Simulation summary

Compound & Space group & Theory & Remark & E$_{form}$ [eV/atom] \\
\hline
Ba$_{6}$SnSiO$_{10}$ & I-42m & MACE-MPA-0+D3(BJ) (machine-learned potential) & - & -2.81 \\
Sn2GeSi21 & Cm & revPBE & doubtful: it includes the strain energy of another functional's geometry & 0.08 \\